Task: estimate the TM result for lead replacing germanium (Pb(Ge)) in LaPd₂GeSb in Cmme (substituted fraction x = 1/6) (remark: doubtful: it includes the strain energy of another functional's geometry).
Answer: ΔE_sub 1.13 eV

Q: What does MACE-MPA-0+D3(BJ) (machine-learned potential) give for Be substituting for Zn in wurtzite ZnSe in P63mc (1 in 24)?
A: The ΔE_sub is -0.04 eV.

Q: What does SCAN+rVV10 give for sulfur replacing oxygen (S(O)) in H₄CrO₂Cl₂ in C2/m (substituted fraction x = 1/6) (remark: not the ground state; doubtful: it includes the strain energy of another functional's geometry)?
A: The ΔE_sub is 3.36 eV.

Task: estimate the SevenNet-0 (machine-learned potential) result for manganese replacing iron (Mn(Fe)) in FeRhNi₆ in P4/mmm (substituted fraction x = 1/4).
Answer: ΔE_sub -0.14 eV

Task: estimate the r²SCAN+rVV10 result for manganese replacing ruthenium (Mn(Ru)) in MgLa₄Ru in F-43m (substituted fraction x = 1/4) (remark: doubtful: it includes the strain energy of another functional's geometry).
Answer: ΔE_sub 1.45 eV

Q: What does LDA give for arsenic replacing silicon (As(Si)) in SrIrSi in P2₁3 (substituted fraction x = 1/8) (remark: doubtful: it includes the strain energy of another functional's geometry)?
A: The ΔE_sub is -0.28 eV.

Task: estimate the r2SCAN result for sulfur replacing oxygen (S(O)) (site 2 of 5) in Y₃WO₇ in C222₁ (substituted fraction x = 1/28).
Answer: ΔE_sub 4.11 eV

Q: What does PBEsol give for cadmium replacing manganese (Cd(Mn)) (site 1 of 2) in Ti₃Mn₂ in P4/mmm (substituted fraction x = 1/16)?
A: The ΔE_sub is 1.08 eV.

Q: What does PBEsol give for gallium replacing zinc (Ga(Zn)) in MgZnSn in Cmc2₁ (substituted fraction x = 1/8) (remark: doubtful: it relaxed to a cell whose proportions differ from the given one's by over 8%)?
A: The ΔE_sub is 0.13 eV.

Task: estimate the r2SCAN result for Zr substituting for Sc in ScPdIn5 in P4/mmm (1 in 4).
Answer: ΔE_sub 0.54 eV

Q: What does PET-OMat-S (machine-learned potential) give for silver replacing magnesium (Ag(Mg)) in SrMg₂Cu₂Sn₂ in R-3m (substituted fraction x = 1/8)?
A: The ΔE_sub is 0.18 eV.

Task: estimate the r2SCAN result for sulfur replacing nitrogen (S(N)) in Ga₇N₃As₄ in R3 (substituted fraction x = 1/6).
Answer: ΔE_sub 0.03 eV

Task: estimate the optPBE-vdW result for arsenic replacing silicon (As(Si)) in Mg₃Si₂ in P4/mbm (substituted fraction x = 1/16) (remark: doubtful: it includes the strain energy of another functional's geometry).
Answer: ΔE_sub -0.57 eV

Task: estimate the MACE-MPA-0 (machine-learned potential) result for Sr substituting for K in RbKAlF5 in Pmmm (1 in 4).
Answer: ΔE_sub -0.46 eV

Q: What does r2SCAN give for tin replacing arsenic (Sn(As)) (next to 4 In) in In₆GaP₄As₃ in Cm (substituted fraction x = 1/9)?
A: The ΔE_sub is 1.77 eV.

Task: estimate the HSE06 result for iridium replacing vanadium (Ir(V)) in ilmenite-type CuVO₃ in R-3 (substituted fraction x = 1/8) (remark: doubtful: it includes the strain energy of another functional's geometry).
Answer: ΔE_sub 7.03 eV

Task: estimate the r2SCAN result for hafnium replacing titanium (Hf(Ti)) in TiMoCu in P4/nmm (substituted fraction x = 1/8).
Answer: ΔE_sub 0.14 eV

Q: What does WC give for indium replacing silicon (In(Si)) in Ca₂Pt₆Si₃ in P31m (substituted fraction x = 1/9) (remark: doubtful: it includes the strain energy of another functional's geometry)?
A: The ΔE_sub is 1.60 eV.

Task: estimate the r2SCAN result for tantalum replacing lanthanum (Ta(La)) in LaAu₅ in P6/mmm (substituted fraction x = 1/6).
Answer: ΔE_sub 4.54 eV

Task: estimate the r2SCAN result for lead replacing silver (Pb(Ag)) in wurtz-stannite Ag₂CdSiS₄ (substituted fraction x = 1/8).
Answer: ΔE_sub 1.22 eV

Task: estimate the r2SCAN result for zinc replacing aluminum (Zn(Al)) in Ca₃Al₂Si₂ in C2/m (substituted fraction x = 1/10).
Answer: ΔE_sub -0.06 eV

Q: What does HSE06 give for iridium replacing cobalt (Ir(Co)) in InCoSb in F-43m (substituted fraction x = 1/8)?
A: The ΔE_sub is -1.20 eV.

Task: estimate the SCAN+rVV10 result for arsenic replacing germanium (As(Ge)) in PdGeS in Pca2₁ (substituted fraction x = 1/8) (remark: doubtful: it includes the strain energy of another functional's geometry).
Answer: ΔE_sub 0.38 eV

Task: estimate the PET-OMat-S (machine-learned potential) result for chromium replacing iron (Cr(Fe)) in Heusler FeCo₂Ge in Fm-3m (substituted fraction x = 1/8).
Answer: ΔE_sub 0.21 eV